Simulation summary

baddeleyite-type HfO$_2$, $\mathrm{v_{O}}$–$\mathrm{Al_{Hf}}$, charge 0, spin 1/2, on the O site with 3 Hf at a mean 2.08 Å, about C1 symmetry, nucleus: Hf with 7 O at 2.05 to 2.25 Å, 3.38 Å from the atom with the most spin / DD-PBE0 on HSE06 geometries (remark: hardly checked against measurements for such a metal; the orbital term is left out, and may be large; the isotropic part lacks core polarization) / isotropic ¹⁷⁷Hf hyperfine coupling a: 20.9 MHz / axial ¹⁷⁷Hf hyperfine coupling b (A∥ = a + 2b): 0.44 MHz